r2SCAN predicts that Co2NiAl4 in P4/mmm (remark: the magnetic order is undecided) has a net magnetic moment μ of 0.16 μB/atom. r2SCAN gives AgLuNa<sub>2</sub>O<sub>3</sub> in P4/mmm a net magnetic moment μ of 0.00 μB/atom. r2SCAN gives rock-salt InSe a net magnetic moment μ of 0.00 μB/atom. r2SCAN predicts that BeOHF in Pmn2<sub>1</sub> has a net magnetic moment μ of 0.00 μB/atom. r2SCAN gives monoclinic ZrO<sub>2</sub> a net magnetic moment μ of 0.00 μB/atom. r2SCAN predicts that PbAgO<sub>2</sub> in C2/m has a net magnetic moment μ of 0.00 μB/atom. r2SCAN predicts that Ta<sub>2</sub>CdMg<sub>3</sub>O<sub>9</sub> in P3c1 has a net magnetic moment μ of 0.00 μB/atom. r2SCAN gives PbNi<sub>2</sub>Sc in Fm-3m a net magnetic moment μ of 0.00 μB/atom. r2SCAN predicts that ZnAgBaNa in R3m has a net magnetic moment μ of 0.00 μB/atom. r2SCAN predicts that Sr2In in P63/mmc has a net magnetic moment μ of 0.25 μB/atom. optB86b-vdW gives SnInSeCl in Pmn2<sub>1</sub> a net magnetic moment μ of 0.00 μB/atom. r2SCAN gives K<sub>2</sub>Na<sub>3</sub>C<sub>2</sub>N<sub>7</sub> in P1 a net magnetic moment μ of 0.00 μB/atom. r2SCAN predicts that BeRe<sub>2</sub>B in Cmcm has a net magnetic moment μ of 0.00 μB/atom. r2SCAN+rVV10 gives MgNaKP in P4/nmm a net magnetic moment μ of 0.00 μB/atom. PBEsol predicts that NbZr<sub>2</sub>CN<sub>2</sub> in P3m1 has a net magnetic moment μ of 0.00 μB/atom. r2SCAN+rVV10 gives NaCs<sub>2</sub>PS<sub>4</sub> in C2 a net magnetic moment μ of 0.00 μB/atom.